DFT results

With DFT-HSE06, we obtain for Cs₂ThBr₆ (#225) a computed smallest direct gap of 5.478 eV. Calculations on Zn₃S₂Se (#186) (at p = 4 GPa) with evGW0@r2SCAN yield a computed smallest direct gap of 3.430 eV.